Simulation summary

amorphous phase of In-Ga-Zn-O with 2:1:3 cation stoichiometry, O atom (bonded to 3 In and 1 Zn; 3.95 Å from the defect) at interstitial H (charge +1; as a hydroxyl; nearest metals Zn at 2.6 Å, Ga at 2.8 Å, In at 2.8 Å, In at 2.8 Å and Ga at 2.9 Å)
functional: DFT-r2SCAN
remark: not checked against measurements; a learned potential made the glass; includes a lasting rearrangement of the glass; without the cell's charged background, about 0.2 eV higher per unit of positive charge; with the core hole its sign may differ
initial-state chemical shift of the O 1s binding energy from its mean in the defect-free film: 0.35 eV
change in the atom's initial-state O 1s binding energy on introducing the defect: -0.02 eV

bare InAs(110), N atom (in C2H6N; bonded to 2 C, and to In of the surface) of the adsorbed product of the step Hf(NMe2)4 → Hf(NMe2)3* + NMe2*, coverage 0.64 per nm²
functional: r2SCAN ΔSCF on r2SCAN+rVV10 geometries
remark: its lab check passed, but had no case like this; the product may have lower forms
N 1s core ionization energy (relative to the vacuum level of the surface with no adsorbate, calibrated using one experimental peak): 401.61 eV

corundum (Al2O3), Mg at the Al position paired with a Cu interstitial defect, charge 0, atom: O with 3 Al at 1.84 to 1.95 Å, 1 Cu at 2.08 Å and 1 Mg at 2.09 Å, 2.1 Å from the defect
functional: HSE06 ΔSCF on r2SCAN geometries
remark: such values missed their lab check
O 1s binding energy shift with respect to the pristine bulk: -0.27 eV

bare Si(001)-2×1, band of the symmetric stretch of H bonded to Ge and Si (one mode per cell) at the reacting site after the step Ge2H6(g) → Ge2H5* + H* (at the two atoms of one dimer (bare Si and bare Ge)), A_cell = 2.4 nm²
functional: DFT-PBEsol
remark: not checked against measurements; the product may have lower forms
absolute IR intensity A per cell (E-field perpendicular to the surface): 3.1 km/mol

interstitial hydrogen near the Si2N2O/Si(001) heterointerface, 5.6 Å deep on the Si side of interface 1, 2 Si bonds for q = +1, 1 Si bonds for q = -1, E_F = E_VBM(Si), μ from H2 molecules
functional: HISS
remark: one site in one model; not checked against measurements
E_form(q = +1): 0.61 eV
E_form(q = 0): 1.81 eV

near-interfacial O vacancy in the Al2O3/InP(001) heterostructure (In-terminated substrate), 4.6 Å into the amorphous Al2O3 from interface 1, the upper cation-terminated (001) face of InP against Al2O3, at a site bonded to 3 Al, Fermi level at the VBM of InP, against O2 molecules
functional: DFT-HSE06
remark: one site in one model; not checked against measurements
E_form(q = 0): 6.24 eV

orthorhombic IrSi (Pnma, no. 62), Os solute, Δμ_i ≤ 0 and vacancy E_f ≥ 0 as the only bounds on the rich limits, no limits from other compounds
functional: optB86b-vdW on r2SCAN geometries
remark: the same calculation in r2SCAN missed its lab check; this route is in doubt
activation energy for Ir-vacancy-mediated diffusion at equilibrium under Ir-rich conditions, referenced to the most stable site: 4.41 eV
activation energy for Ir-vacancy-mediated diffusion at equilibrium under Si-rich conditions, referenced to the most stable site: 3.11 eV

GaN, Be at the Ga position paired with a Ga vacancy, charge -1, spin 3/2, about C1 symmetry, nucleus: Ga with 4 N at 1.93 to 1.95 Å, 3.93 Å from the atom with the most spin
functional: DFT-HSE06
remark: the isotropic part lacks core polarization
⁶⁹Ga isotropic hyperfine coupling: -32.2 MHz
Ga-69 dipolar hyperfine constant A_dip (A∥ = A_iso + 2A_dip): 0.95 MHz

(V_O + H) complex near the SiO2/Si0.75Ge0.25(001) interface with Si0.75Ge0.25 coherently strained to Si, 0.3 Å from interface 1 on the Si0.75Ge0.25 side
functional: TASK
remark: one site in one model; shallow levels aren't counted
stable defect charge at E_F − E_V = 0, with E_V that of Si0.75Ge0.25: 1 e
charge state with the lowest formation energy for E_F at the CBM of Si0.75Ge0.25: -1 e

AlSb (F-43m) with Ge replacing 3.12% of the Sb atoms (5.4×10²⁰ cm⁻³), ordered neutral dopants, lattice constants fixed at pristine r2SCAN+rVV10 values
functional: DFT-r2SCAN
remark: not checked against measurements
SOC-induced change in E_VBM − E_F (undoped host, rigid-band approximation, same hole concentration): 0.132 eV

the reaction Al(CH3)3Cl* + NiCl* → Al(CH3)2Cl* + Ni(CH3)Cl* on Ni(111)
functional: harmonic transition-state theory on optB88-vdW//rev-vdW-DF2
remark: the same calculation in rev-vdW-DF2 missed its lab check on barriers; a bond is so stretched that an adsorbate may be little more than its pieces; a pose with a barely broken bond is lower; the path may rise further; the path may not begin at the reactant's pose; only an estimate, as no saddle converged
log10(k_rev/s⁻¹) at 300 °C, per site at unit coverages: 5.5

monoclinic Al7InN8 (Cm, no. 8), Mn at the In position, ordered alloy, Mn and In chemical potentials of -1.12 and 0 eV, respectively, referenced to the pure elements
functional: r2SCAN with HSE06 band edges
remark: not checked against measurements
formation energy in the +2 charge state with the Fermi level at the valence band maximum: -2.41 eV
formation energy in the +1 charge state with the Fermi level at the valence band maximum: -1.19 eV
formation energy in the 0 charge state with the Fermi level at the valence band maximum: 0.65 eV
formation energy in the -1 charge state with the Fermi level at the valence band maximum: 3.25 eV
ΔH_f (E_F = E_VBM + E_g/2): 0.65 eV

m-ZrO2, F at the O position paired with Ga at the Zr position, q = +1, S = 1/2, 3-fold coordinated O site with a mean Zr–O distance of 2.09 Å, approximate C1 symmetry
functional: DD-PBE0 on HSE06 geometries
remark: a lower, rearranged state exists
net unpaired spin on all fluorine atoms combined: 0.00 electrons
net unpaired spin on all gallium atoms combined: -0.01 electrons
net unpaired spin on all oxygen atoms combined: 1.03 electrons
net unpaired spin on all zirconium atoms combined: -0.03 electrons

orthorhombic Si2N2O (Cmc2_1, no. 36), Sb at the Si position, total magnetic moment 1 μB for q = -2 and 0 μB for q = -3, metastable configuration at q = -2
functional: HISS
remark: one charge is never the lowest (negative U); the same atoms are lower as another defect; such values missed their lab check
vertical optical emission energy, conduction band to defect, charge -2 before capture: 0.23 eV
vertical absorption energy for exciting an electron from the defect at charge -3 to the conduction band: 3.00 eV
E_em for hole capture at q = -3 (vertical, if radiative): 4.43 eV
vertical excitation energy from the VBM to the defect level, initial charge state -2: 7.20 eV

monoclinic HfO2 (P21/c), Mg on Hf's site next to Ti on Hf's site, net spin 1 μB at charge -1 and 0 μB at charge -2
functional: DFT-r2SCAN
remark: one charge is never the lowest (negative U); this method missed its lab check
ε(-/2-) − E_v: 0.36 eV
E_c − ε(-/2-): 4.22 eV

cubic Sc2O3 (Ia-3), Rh on Sc's site, on the 8a site with 6 O neighbours at a mean 2.12 Å
functional: r2SCAN with HSE06 band edges
remark: less sure for a partly filled d or f shell; an unsure finite-size correction; the host's gap may be too narrow
ε(2-/4-) − E_v: 5.18 eV
E_c − ε(2-/4-): 0.52 eV

the third transition state in the aqueous cleavage of the Ge-Si bond of GeH2(SiH3)-SiH3 (a cluster model of SiGe) by F⁻, 6 further explicit waters, etchant at 1 mol/L, direct path with no adduct; at this point: H transfer
functional: ωB97M-V/SMD//B3LYP-D4
IAO atomic charge at the Ge centre: 0.65 e
IAO charge on the leaving Si: -0.05 e

non-crystalline HfO2 layer over a non-crystalline In3GaZn2O8 underlayer, Ga atom (bonded to 4 O at 1.85 to 1.89 Å and 1 F at 2.17 Å; bonded to the added F; 3.6 Å into the amorphous In3GaZn2O8 from the interface) at an O vacancy with added F (charge +1; 2.8 Å into the amorphous In3GaZn2O8 from the interface) in a stack
functional: r2SCAN ΔSCF on HSE06 geometries
remark: atoms' shifts narrowly missed their lab check; one small model of the interface
Ga 2p CLS vs. the same atom with the defect absent: 0.56 eV

(CH3)3CNH2 adsorbed on Ru(0001) precovered with 2.9 PF3 per nm², 1.02 nm² cell
functional: RPBE//rev-vdW-DF2
remark: the same calculation in rev-vdW-DF2 missed its lab check on clean surfaces
adsorption energy ΔE_ads (exothermic negative): -0.30 eV
coverage-induced change in adsorption energy from the clean surface (positive if weaker): 0.01 eV

the reaction MoO2I2* → MoOI2* + O* on Mo(110) precovered with 10.7 Si per nm², 1.12 nm² cell
functional: rev-vdW-DF2
remark: this method missed its lab check on clean surfaces' barriers; the surface itself rearranges; the layer rearranges into a higher form than its reference, and a lower one may exist; DFT didn't follow the whole path; a reactant or product has no intact minimum
E_TS relative to the gas-phase reactant: -3.32 eV
ΔE_TS relative to the clean surface (gas-phase reference for both): 2.54 eV

SiCl4* → SiCl3* + Cl* on F-precovered, Si-terminated tetragonal MoSi2(112) (14.5 F/nm²), lateral cell area: 1.24 nm²
functional: harmonic transition-state theory on optB88-vdW//rev-vdW-DF2
remark: the same calculation in rev-vdW-DF2 missed its lab check on clean surfaces' barriers; the surface itself rearranges; the layer has a lower arrangement that the search missed; the saddle has no imaginary mode on a rigid slab; may include a further rebuilding of the surface; the saddle is mainly another motion than the bond's breaking; may be too fast, as any rise to the separated fragments isn't counted
log10 k_f(200 °C) in s⁻¹: -20.6
log10 k_f(300 °C) in s⁻¹: -15.0
log10 k_f(400 °C) in s⁻¹: -11.1

tetragonal TiSrO3 (I4/mcm, no. 140), Pt at the Ti position, charge -1, spin 1/2, about C1 symmetry, nucleus: O with 1 Ti at 1.92 Å, 1 Pt at 2.00 Å and 4 Sr at 2.63 to 2.90 Å, 2.0 Å from the atom with the most spin
functional: DFT-HSE06
remark: some of the distortion may be the host's own
isotropic ¹⁷O HFCC: -13.2 MHz
anisotropic ¹⁷O hyperfine coupling constant b (A∥ = a + 2b): -2.21 MHz
oxygen-17 quadrupole coupling constant (QCC): -5.87 MHz
η_EFG: 0.04
site spin magnetisation (Voronoi-cell integration): 0.011 electrons
atomic s spin population ρ_s (PAW sphere): 0.001 electrons

amorphous phase of In-Ga-Zn-O with 5:1:6 cation stoichiometry, Zn atom (bonded to 4 O; 2.41 Å from the defect) at interstitial H (charge -1; as a hydroxyl; nearest metals Zn at 2.4 Å, Zn at 2.4 Å, Zn at 2.4 Å, Ga at 2.6 Å and In at 2.7 Å)
functional: LAK on r2SCAN geometries
remark: such values missed their lab check; a learned potential made the glass; it may ionize in a larger cell; metals trap two of the electrons, and in HSE06 such forms are almost never as stable as charge +1; includes a lasting rearrangement of the glass
C_Q (e²qQ/h) of ⁶⁷Zn: -17.0 MHz

initially bare GaAs(110), after adsorbing 1.5 Br per nm², 1.35 nm² cell
functional: RPBE//r2SCAN+rVV10
remark: r2SCAN+rVV10 missed its lab check on level shifts
modification-induced vacuum level shift, measured against the potential deep inside the slab: 0.39 eV